According to r²SCAN, CsNdTe2 in R-3m has a crystal density of 5.24 g cm⁻³ and a formation energy with respect to competing phases of -93 meV per atom. According to r2SCAN+rVV10, Ni₁₂GaTe₂₀Cl₃ in P3̄m1 has a crystal density of 6.71 g cm⁻³, a formation energy with respect to competing phases of 35 meV per atom, an E_coh of 3.56 eV/atom and a D(E_F) of 0.47 per eV per atom. According to r²SCAN, HfTaBi in P4/nmm has a crystal density of 12.89 g cm⁻³, a formation energy with respect to competing phases of 85 meV per atom, an E_coh of 5.62 eV/atom and a D(E_F) of 0.79 per eV per atom. At the r²SCAN level, CoAg₆Al₂ in I4/mmm shows a crystal density of 8.95 g cm⁻³, a formation energy with respect to competing phases of 17 meV per atom, an E_coh of 3.37 eV/atom and a D(E_F) of 0.25 per eV per atom. At the r²SCAN level, Pt3Ga3Ge4 in Im-3m shows a crystal density of 10.52 g cm⁻³, a formation energy with respect to competing phases of 89 meV per atom, an E_coh of 4.46 eV/atom and a D(E_F) of 0.25 per eV per atom. According to r²SCAN, Sr3AlHfTaO9 in P3c1 has a crystal density of 7.04 g cm⁻³, a formation energy with respect to competing phases of 19 meV per atom and an E_coh of 6.70 eV/atom. According to r²SCAN, Zr₃Ti₂Ge₃ in P6₃/mcm has a crystal density of 6.72 g cm⁻³, a formation energy with respect to competing phases of -10 meV per atom, an E_coh of 5.63 eV/atom and a D(E_F) of 0.46 per eV per atom. According to r2SCAN+U, Ti₂W₃O₁₃ in C222₁ has a crystal density of 6.07 g cm⁻³ and a formation energy with respect to competing phases of 30 meV per atom. At the r2SCAN+rVV10 level, Cs₂ZnSe₂ in I4/mmm shows a crystal density of 3.66 g cm⁻³, a formation energy with respect to competing phases of 152 meV per atom and an E_coh of 2.83 eV/atom. At the r²SCAN level, rutile GeO2 in P42/mnm shows a crystal density of 6.22 g cm⁻³, a formation energy with respect to competing phases of -472 meV per atom and an E_coh of 5.00 eV/atom. Experiment gives GeO2 (P42/mnm) a density of 6.239 g/cm³ (α, tetragonal, 293 K) and a cohesive energy of 4.9919 eV per atom (tetragonal, 0 K). At the r2SCAN+rVV10 level, KNa₃Ge₁₂P₁₂ in P4/m shows a crystal density of 3.58 g cm⁻³ and an E_coh of 3.58 eV/atom. At the r²SCAN level, CdZnS₂ in Pna2₁ shows a crystal density of 4.51 g cm⁻³, a formation energy with respect to competing phases of 6 meV per atom and an E_coh of 3.00 eV/atom. According to r²SCAN, KAg₃Ru₂(SO₄)₆ in P1̄ has a crystal density of 3.72 g cm⁻³, a formation energy with respect to competing phases of 25 meV per atom and an E_coh of 4.22 eV/atom. According to r²SCAN, RbScF₄ in Cmcm has a crystal density of 3.24 g cm⁻³, a formation energy with respect to competing phases of 19 meV per atom and an E_coh of 5.26 eV/atom. At the r2SCAN+rVV10 level, GaAl₂Te₃ in C2/m shows a crystal density of 4.49 g cm⁻³, a formation energy with respect to competing phases of 0 meV per atom and an E_coh of 3.43 eV/atom. According to r²SCAN, Re₅RuN₂ in Pmm2 has a crystal density of 18.22 g cm⁻³, a formation energy with respect to competing phases of 23 meV per atom, an E_coh of 6.77 eV/atom and a D(E_F) of 0.43 per eV per atom.